rhombohedral lithium hexachlorohafnate (Li$_{2}$HfCl$_{6}$) (R-3), freestanding sheet, 3 monolayers; LDA; theoretical band-gap energy: 3.96 eV
tetragonal Cs$_{3}$H$_{2}$F (I4/mmm), (110) slab, film thickness 9.2 Å; WC (remark: doubtful: the pseudopotential, basis or grid may have caused an error); theoretical band-gap energy: 2.82 eV
orthorhombic TaAu$_{2}$ (Cmmm); HSE06; theoretical band-gap energy: 0.00 eV
cubic MgTi$_{4}$O$_{8}$ (F-43m), (001) slab, film thickness 4.2 Å; HSE06; theoretical band-gap energy: 0.00 eV
Ag2SiSe3 (Cmc21); HSE06; theoretical band-gap energy: 1.57 eV
orthorhombic RuNi$_{5}$ (Pmmn), (001) slab, film thickness 10.0 Å; HSE06; theoretical band-gap energy: 0.00 eV
orthorhombic Ta$_{3}$WMo$_{2}$ (Cmmm), (100) slab, film thickness 9.2 Å; r2SCAN+SOC; theoretical band-gap energy: 0.00 eV
CaZn$_{2}$GaSi, (100)-oriented film, thickness ≈ 8 Å, indices referred to the ordered cell; r2SCAN; theoretical band-gap energy: 0.00 eV
rhombohedral BiSbSeTe$_{2}$ (R-3m), freestanding sheet, 1L; rev-vdW-DF2; theoretical band-gap energy: 0.72 eV
CsPdCl3 (Ibam); HSE06; theoretical band-gap energy: 3.21 eV
Zr2AuC (Cmcm), (001) surface, 9.3 Å film; MVS; theoretical band-gap energy: 0.00 eV
hexagonal Sr$_{2}$CoCuP$_{2}$ (P-6m2), (11-20) slab, film thickness 3.9 Å; HSE06; theoretical band-gap energy: 1.64 eV